Simulation summary

Sr$_{2}$HfTiO$_{6}$ (I4/m) ((110)-plane biaxial strain: +0.8%) was studied in DFT-PBEsol, where its length of lattice vector c equals 8.106 Å, its density equals 6.477 g/cc, its mean nearest-neighbor separation equals 2.104 Å, its shortest bond length from Hf to its first coordination sphere equals 2.053 Å, its maximum distance from Hf to its first-shell neighbors equals 2.071 Å and its strain perpendicular to the (110) plane equals -0.451 %.